With DFT (PBE), we obtain for Cd6SSe2Te3 [C2] a mass density of 6.505 g/cm³, an average nearest-neighbour interatomic distance of 2.761 angstrom, a lattice parameter a of 7.201 angstrom, a unit-cell parameter b of 12.95 angstrom, a c-axis length of 7.267 angstrom and a cell angle beta (conventional cell) of 110.0 deg.
With DFT (r2SCAN), we obtain for AlCu2Pt [No. 160] a mass density of 11.13 g/cm³, an average nearest-neighbour interatomic distance of 2.495 angstrom, a lattice parameter a of 4.163 angstrom, a c-axis length of 20.82 angstrom and an average Pt-site bond length (14 nearest neighbors) of 2.743 angstrom.
Calculations on calcite-type BInO3 [No. 167] with DFT (PBEsol) yield a mass density of 5.484 g/cm³, an average nearest-neighbour interatomic distance of 1.540 angstrom, a lattice parameter a of 4.856 angstrom, a c-axis length of 15.45 angstrom and an average In-site bond length (6 nearest neighbors) of 2.171 angstrom. In the lab, BInO3 (R-3c) shows a = 4.78, c = 15.49 Å (G0_1 (calcite type)).
Calculations on RuSiW [No. 216] with DFT (PBEsol) yield a mass density of 10.82 g/cm³, an average nearest-neighbour interatomic distance of 2.499 angstrom, a lattice parameter a of 5.771 angstrom and an average W-site bond length (4 nearest neighbors) of 2.499 angstrom.
With DFT (PBEsol), we obtain for Ga3Nd [No. 221] (-0.8% biaxial strain in the (001) plane) a mass density of 7.695 g/cm³, an average nearest-neighbour interatomic distance of 2.986 angstrom, a shortest Ga–neighbor distance in the first coordination shell of 2.986 angstrom, a longest Ga–X distance (X = first-shell neighbor) of 3.005 angstrom and a relative change in the (001) interplanar spacing of 0.478 %.
With PBE+D3(BJ), we obtain for AlB5N5Sb [No. 8] a mass density of 2.817 g/cm³, an average nearest-neighbour interatomic distance of 1.554 angstrom, a lattice parameter a of 13.02 angstrom, a unit-cell parameter b of 2.554 angstrom, a c-axis length of 11.31 angstrom and a cell angle beta (conventional cell) of 121.2 deg.
With DFT (PBEsol), we obtain for zinc-blende CSn a mass density of 6.832 g/cm³, an average nearest-neighbour interatomic distance of 2.177 angstrom, a lattice parameter a of 5.028 angstrom and an average Sn-site bond length (4 nearest neighbors) of 2.177 angstrom.
Calculations on WGe2 [I4/mmm] with DFT (PBEsol) yield a mass density of 12.20 g/cm³, an average nearest-neighbour interatomic distance of 2.677 angstrom, a lattice parameter a of 3.306 angstrom, a c-axis length of 8.195 angstrom and an average W-site bond length (10 nearest neighbors) of 2.706 angstrom. As measured, WGe2 (I4/mmm) has a density of 12.1 g/cm³ (MoSi2 type, X-ray density, Ge-rich limit of homogeneity range, X-ray powder diffraction) and a = 3.32, c = 8.192 Å (β, MoSi2 type, synthesised at high pressure).
With DFT (PBE), we obtain for NiRu [No. 123] a mass density of 10.71 g/cm³, an average nearest-neighbour interatomic distance of 2.590 angstrom, a lattice parameter a of 2.590 angstrom, a c-axis length of 3.694 angstrom and an average Ru-site bond length (12 nearest neighbors) of 2.597 angstrom.
Calculations on CdGeO3Zn [No. 99] with r²SCAN+rVV10 yield a mass density of 5.866 g/cm³, an average nearest-neighbour interatomic distance of 2.092 angstrom, a lattice parameter a of 3.939 angstrom, a c-axis length of 10.89 angstrom and an average Ge-site bond length (4 nearest neighbors) of 2.169 angstrom.
With rev-vdW-DF2, we obtain for Bi2Te4Zn [No. 166] a mass density of 7.491 g/cm³, an average nearest-neighbour interatomic distance of 3.002 angstrom, a lattice parameter a of 4.329 angstrom, a c-axis length of 40.72 angstrom and an average Zn-site bond length (6 nearest neighbors) of 2.922 angstrom.
With DFT (PBE), we obtain for Ge2Si [No. 225] a mass density of 4.783 g/cm³, an average nearest-neighbour interatomic distance of 2.694 angstrom, a lattice parameter a of 6.221 angstrom and an average Ge-site bond length (4 nearest neighbors) of 2.694 angstrom.